When the (112̄0) facet of In₄ZnP₄S in R3m is calculated with r²SCAN+rVV10, the specific surface energy is 0.78 J/m^2.